Crystal  Symmetry  Case  Theory  Remark  Result
bixbyite In2O3  Ia-3  vacancy of O next to interstitial H, charge +1, C1 symmetry, local vibrational mode: the highest of 3  r²SCAN  the H fills the vacancy  share of the mode's kinetic energy (on the defect's H) 0.96; angle of the motion from a ⟨110⟩ direction (for the defect's H) 18 degrees
aqueous [Sb(OH)4]⁻  -  seesaw, singlet  ωB97M-V/SMD//B3LYP-D4 with no outer waters  -  intrinsic atomic orbital charge on Sb 1.53 e; mean intrinsic atomic orbital charge per hydroxide ligand -0.63 e; intrinsic atomic orbital charge on the most positive H 0.380 e
Si (elemental silicon)  -  substitutional Ag impurity, charge 0, spin 1/2, about Cs symmetry, nucleus: Si with 3 Si at 2.33 to 2.35 Å and 1 Ag at 2.47 Å, with the most spin, mean of 2 alike  HSE06  not the lowest state that a search found; not HSE06's ground state; may be spin-contaminated; sensitive to the k-mesh  net spin on the atom (in its Voronoi cell) 0.255 electrons; net s spin on the atom (in its PAW sphere) 0.015 electrons; net p spin on the atom (in its PAW sphere) 0.099 electrons; net d spin on the atom (in its PAW sphere) 0.001 electrons
amorphous SiO2 with 4.1 OH per 100 Å² of surface  -  reaction MoOF4 → MoOF3* + F* at a full inhibitor layer of acetic acid (bound by AcOH + OH* → C2H3O2* + H2O; 3.4 per nm²), 1.45 nm² cell, gas at 10 Pa  transition-state theory on HSE06-D3(BJ)//r2SCAN+rVV10  not checked against measurements; one patch of a glass that a learned potential made; the slab has a lower form; with estimated vibrations  log10 of the rate constant of the reaction from the adsorbed state in s⁻¹ (400 °C) 1.0
Br atom elimination from SbFBr2 upon gas-phase electron capture to leave the SbFBr⁻ anion  -  -  CCSD(T)//ωB97X-D3(BJ)  not checked against measurements; a ground state's spin is unsure  thermochemical threshold energy at 0 K 1.13 eV
thermal AB-cycle ALD of NiSi2 (A = NiCl2, B = SiH2I2) on Si-terminated NiSi2(111)  -  doses: 10 Pa for 2 s then 100 Pa for 10 s, with 5 s purges  a mean-field microkinetic model on rev-vdW-DF2 (worse than guessing on published processes)  this model missed its lab check; growth from the precursor alone may be false; some by-products' volatility is assumed; saturation is unsure, as dense layers rebuild the surface; no growth of NiSi2; that may be false, as this functional puts deposition too far uphill; not yet steady; growth may be false, as a reactant would probably just condense  net Ni growth per cycle (100 °C) 0.00 atoms/nm²; net Si growth per cycle (100 °C) 0.00 atoms/nm²; net Ni growth per cycle (200 °C) 0.00 atoms/nm²; net Si growth per cycle (200 °C) -0.0062 atoms/nm²
IrO2  P42/mnm  Ru on Ir's site  optB86b-vdW on r2SCAN geometries  not checked against measurements  solution energy (against bulk Ru and bulk Ir) -0.83 eV
amorphous-phase La2Si2O7  -  reaction La-O + HF → La-F + H-O of one molecule with one La-O bond, at one 2.45 Å bond picked as typical, with the attacked La bonded to 7 O, and the leaving O to 1 Si and 2 La at angles of 97° and 145° to the bond  r2SCAN+rVV10  this method missed its lab check on reaction energies; a learned potential made the glass; other bonds change too; the search is unsure in glasses with a metal; the molecule falls apart with no barrier  reaction energy (from the free gas and the empty glass, negative if favourable) -0.83 eV
amorphous-phase GeO2  -  reaction Ge-O + HF → Ge-F + H-O of one molecule with one Ge-O bond, at one 1.77 Å bond picked for a low product, with the attacked Ge bonded to 4 O, and the leaving O to 2 Ge at an angle of 114° to the bond  r2SCAN on r2SCAN+rVV10 geometries  the same calculation in r2SCAN+rVV10 missed its lab check on reaction energies; a learned potential made the glass  reaction energy (from the free gas and the empty glass, negative if favourable) -0.86 eV
the gas-phase ligand exchange RhCl(CO)2 + SiH2I2 → RhI(CO)2 + SiH2ClI  -  -  CCSD(T)//ωB97X-D3(BJ)  not checked against measurements; the saddle lies below the separated products; its basis overbinds saddles with such heavy atoms, so the barrier is probably too low  activation enthalpy at 298 K (from separated reactants, singlet path) -69.7 kJ/mol
Gd(Hf) substitutional point defect at the 180° domain wall with (100) wall plane in FE orthorhombic Pca2_1 Hf0.5Zr0.5O2  -  with the tetragonal pattern reversed and the polar layers in register, cations ordered in planes that alternate along c, charge -1, defect at (0, 0, 0) of the non-polar parent's cell, one defect per 51 Å² of wall  LDA on r2SCAN+rVV10 geometries  not checked against measurements; uncorrected for its images' field, which can attract the wall  binding energy to the wall (positive if they attract) 0.168 eV; size of its energy difference between the two domains 0.002 eV
hydroxylated m-HfO2(-111) with 2.3 terminal and 2.3 bridging OH/nm²  -  etch step *Hf + *OH + HF(g) → *Hf-F + H2O(g) (HF turning OH into H2O), 1.31 nm² cell  r2SCAN+rVV10  not checked against measurements  adsorption energy before reaction (negative if bound) -0.62 eV; reaction energy (from the separated reactants to the separated products) -0.41 eV; reaction energy (from the separated reactants to the separated products, at the best site found) -0.56 eV; reaction energy (from the separated reactants to the adsorbed products, before desorption) -1.62 eV
HfO2 in the polar orthorhombic Pca2_1 structure with La replacing 6.25% and Al replacing 6.25% of the cations, charge-balanced by vacancies on 3.12% of the O sites  -  stress-free, one quasi-random Hf28La2Al2O62 cell, single domain, axis 1 the long one and 3 along the polarization as counted from fluorite  r²SCAN  not checked against measurements; the polar phase is strongly distorted  piezoelectric constant e33 -1.68 C/m²; piezoelectric constant e31 -1.80 C/m²; piezoelectric constant e32 -1.79 C/m²; piezoelectric constant e15 -0.24 C/m²; piezoelectric constant e24 0.71 C/m²
thermal ALD of Ir on Ir(111) using Ir(CH2CHCH2)3 and CH3CH2OH  -  doses: 10 Pa for 2 s then 100 Pa for 10 s, with 5 s purges  a mean-field microkinetic model on r2SCAN+rVV10//rev-vdW-DF2 (worse than guessing on published processes)  this model missed its lab check; the precursor already loosens a ligand as it lands; the model has no sink for the precursor's carbon, so any that stays limits growth; unlimited, CVD-like growth from an endless supply of gas, with solid C favoured  net Ir growth per cycle (300 °C) 0.30 atoms/nm²; net Ir growth per cycle (400 °C) 2.4 atoms/nm²
amorphous mixed oxide of indium, gallium and zinc in the atomic proportions 1:4:1  -  O atom (bonded to 3 Ga; 3.18 Å from the defect) at interstitial H (charge -1; as H on metal; nearest metals Ga at 1.6 Å, Ga at 2.5 Å, In at 2.7 Å, Ga at 2.9 Å and Ga at 3.4 Å)  HSE06 on r2SCAN geometries  such values missed their lab check; a learned potential made the glass; usually not the lowest form at this charge  quadrupole coupling C_Q of ¹⁷O 5.64 MHz
H2SO4 attack on an Al(OH)2(H2O)-NHAl(OH)2(H2O) cluster representing AlN with Al–N bond rupture in aqueous medium  -  3 further explicit waters, etchant at 1 mol/L, its parts already together, a path on which the metal first binds the new group  LC-ωPBE-D3(BJ)/SMD//B3LYP-D4  this method missed its lab check; includes the metal's uptake of water; the metal may hold too few waters; forms with a further bridge, which can be much lower, were left out  Gibbs energy of the reactant complex relative to the separated reactants (25 °C) -35.8 kJ/mol; Gibbs energy of the first transition state relative to the separated reactants (Al-O forms and H transfer, 25 °C) -25.7 kJ/mol; Gibbs energy of the intermediate relative to the separated reactants (with the bond whole and a new group other than water on the metal, 25 °C) -94.5 kJ/mol; Gibbs energy of the second transition state relative to the separated reactants (Al-N breaks, 25 °C) -2.3 kJ/mol; Gibbs energy of the product complex relative to the separated reactants (25 °C) -94.8 kJ/mol
atomic H adsorbed on Al/Ni-terminated NiAl(110) precovered with 12.8 Al per nm²  -  0.94 nm² cell  rev-vdW-DF2  -  work function change on adsorption 0.03 eV; highest harmonic wavenumber of the adsorbate 1220 cm-1
adsorbed Mo monomer on compressively strained Rh(111) (3%, biaxial)  -  -  PBEsol  -  distance to the nearest Rh atom (at the easiest hop's saddle) 2.24 Å; height above the clean surface's outermost atom (at the easiest hop's saddle) 1.77 Å; Bader charge (at the easiest hop's saddle) 0.69 e; magnitude of its Hirshfeld spin moment (at the easiest hop's saddle) 0.00 μB
clean Mo(110) surface  -  reaction MoO2Cl2 → MoO2Cl* + Cl* at a full inhibitor layer of 1,3-dimethylimidazol-2-ylidene (bound by IMe → C5H7N2* + ½ H2; 2.6 per nm²), less one molecule per cell,, 1.54 nm² cell, gas at 10 Pa  transition-state theory on r2SCAN+rVV10  not checked against measurements; a structure isn't fully relaxed; from a constrained structure, not a true saddle; its electronic state is in doubt; the product can fall back, so it assumes a further step that takes 1 s; with estimated vibrations  log10 of the net rate per site in s⁻¹, ignoring competing reactions (250 °C) -6.8; log10 of the net rate per site in s⁻¹, ignoring competing reactions (400 °C) -5.3; log10 of the net rate per site in s⁻¹, ignoring competing reactions (550 °C) -4.3
gas-phase reaction e + W(CO)2(NH3) → CO⁺ + W(CO)(NH3) + 2e  -  -  r2SCAN-D4//ωB97X-D3(BJ)  not checked against measurements  thermochemical threshold energy at 0 K 16.69 eV
ferroelectric Pca21-phase HfO2 with uncompensated V_O (4.69% of O sites)  -  stress-free, Hf32O61 cell, single domain, axis 1 the long one and 3 along the polarization as counted from fluorite  PBEsol  not checked against measurements  elastic constant C11 382 GPa; elastic constant C22 373 GPa; elastic constant C33 338 GPa; elastic constant C23 119 GPa; elastic constant C13 113 GPa; elastic constant C12 149 GPa
bare W(110)  -  tetrakis(dimethylamido)hafnium adsorbed on a full inhibitor layer of HCOOH (bound by HCOOH → CHO2* + ½ H2; 7.4 per nm²), 1.48 nm² cell  transition-state theory on rev-vdW-DF2//r2SCAN+rVV10  not checked against measurements; with estimated vibrations  log10 of the rate constant of molecular desorption in s⁻¹ (150 °C) 11.0
amorphous InGaZnO4 of low density (5.53 g/cm³)  -  O atom (bonded to 1 In, 1 Ga and 2 Zn; 3.06 Å from the defect) at an O vacancy (charge 0; the missing O was bonded to 2 In and 1 Ga; nearest metals In at 1.9 Å, In at 2.0 Å, Ga at 2.9 Å, Zn at 3.9 Å and Zn at 4.0 Å)  r²SCAN  such values missed their lab check; a learned potential made the glass  quadrupole coupling C_Q of ¹⁷O 1.61 MHz; field-gradient asymmetry η 0.83
clean (100)-oriented TiN surface  -  reaction [C4H10O3Si]H* + MoO2Cl2 → [C4H10O3Si]MoOCl2(OH)* at a full inhibitor layer of butyltrihydroxysilane (bound by Si(nBu)(OH)3 → SiC4H11O3* + ½ H2; 5.6 per nm²), 1.78 nm² cell  r2SCAN+rVV10  not checked against measurements  reaction energy (from the separated reactants to the adsorbed products) 1.61 eV
gas-phase ligand exchange Ru(CH3)Cp(CO)2 + AlH3 → RuHCp(CO)2 + AlH2(CH3)  -  -  transition-state theory with Eckart tunneling on ωB97M-V//ωB97X-D3(BJ)  not checked against measurements  log10 of the rate constant in cm³ molecule⁻¹ s⁻¹ (100 °C, high-pressure limit) -25.3; log10 of the rate constant in cm³ molecule⁻¹ s⁻¹ (200 °C, high-pressure limit) -22.8; log10 of the rate constant in cm³ molecule⁻¹ s⁻¹ (300 °C, high-pressure limit) -21.2; log10 of the rate constant in cm³ molecule⁻¹ s⁻¹ (400 °C, high-pressure limit) -20.0
monoclinic HfO2(010) between Mo(110) electrodes with 5.6 more O per nm²  -  Hf atom (bonded to 6 O at 2.05 to 2.20 Å and 1 Mo at 3.52 Å; 2.7 Å into the monoclinic HfO2(010) from the electrode's outer plane) in a stack  LAK ΔSCF on r2SCAN geometries  atoms' shifts narrowly missed their lab check; one small model of the interface; a final state screened by an electron from the metal, up to 1 eV under the poorly screened one; the oxide's binding energies are probably too high  difference of the Hf 4f binding energy from that of gaseous HfF4 (the solid's counted from the Fermi level, and the gas's from the vacuum level) -8.75 eV
gaseous N,N'-diisopropylacetamidine (HiPr-amd)  -  C atom (bonded to 3 H and C; C-C 1.53 Å; one of 2 alike), isolated molecule  HSE06 ΔSCF on r2SCAN+rVV10 geometries  -  core-level C 1s binding energy (from the vacuum level, calibrated to one measured line) 290.10 eV; core-level C 1s binding-energy shift (relative to C bonded to 4 H in gaseous CH4) -0.74 eV
Mg/Ti co-doped zinc-blende GaN (16.7% Mg and 16.7% Ti, as fractions of cation sites)  -  stress-free, one quasi-random Ga32Mg8Ti8N48 cell  LDA  not checked against measurements  lattice constant a 4.502 Å
the gas-phase ion-pair formation e⁻ + SiClI3 → SiI3⁺ + Cl⁻ + e⁻  -  -  PBE0-D3(BJ)//ωB97X-D3(BJ)  not checked against measurements  thermochemical threshold energy at 0 K 7.95 eV
C2F5⁻ + (CF3)2CFCO fragmentation channel in DEA to gaseous C6F12O  -  parent molecule: perfluoro(2-methyl-3-pentanone)  PBE0-D3(BJ)//ωB97X-D3(BJ)  not checked against measurements  thermochemical threshold energy at 0 K 1.46 eV
CCCC adsorbed on Ru(0001)  -  -  r2SCAN+rVV10//rev-vdW-DF2  the same calculation in rev-vdW-DF2 missed its lab check  formation energy (against CH4(g) and H2(g)) 6.65 eV
SiClF* → SiCl* + F* on the Si/Ti-terminated C54-TiSi2(131) surface (lattice parameters a < b < c)  -  -  RPBE//rev-vdW-DF2  not checked against measurements  reaction energy (each species adsorbed separately) -0.46 eV